## atomic N on the Si/Ti-terminated C54-TiSi2(131) surface, axes a < b < c, the most weakly bound atom of an adsorbed layer of 9.5 N atoms/nm² (7 per cell), with the others left on the surface, most stable site
rev-vdW-DF2 results
remark: the layer reconstructs the surface, and other reconstructions may be lower
vibrational wavenumber of N in the frozen host (lowest of its three modes): 336 cm-1
N vibrational frequency (second highest of three modes, frozen lattice): 503 cm-1
wavenumber ν̃ of the highest of three localised nitrogen vibrations in a static lattice: 796 cm-1

## single N atom inserted into amorphous W36Si14N50, in one cell, at the most stable site, with nearby atoms Si 1.69, Si 1.74, W 2.15, W 2.30 Å away
r²SCAN results
remark: a learned potential made the glass
vibrational frequency ν_min of N (lowest of 3 modes, fixed host): 430 cm-1
second-highest of the three vibrational frequencies of N in the frozen host: 634 cm-1
wavenumber of the highest of three localised nitrogen modes in a rigid host: 977 cm-1

## subsurface N_i beneath Al/Ru-terminated RuAl(110), N: 1.3 at./nm², strongest-binding site 2.15–4.3 Å deep
rev-vdW-DF2 results
vibrational wavenumber of N in the frozen host (lowest of its three modes): 488 cm-1
N vibrational frequency (second highest of three modes, frozen lattice): 491 cm-1
wavenumber ν̃ of the highest of three localised nitrogen vibrations in a static lattice: 708 cm-1

## N at a subsurface interstitial site of Sc-terminated ScSi(010), axes c < a < b, the most weakly bound atom of an adsorbed layer of 5.2 N atoms/nm² (3 per cell), with the others left on the surface, most stable site up to 2.15 Å deep
rev-vdW-DF2 results
vibrational wavenumber of N in the frozen host (lowest of its three modes): 355 cm-1
N vibrational frequency (second highest of three modes, frozen lattice): 481 cm-1
wavenumber ν̃ of the highest of three localised nitrogen vibrations in a static lattice: 749 cm-1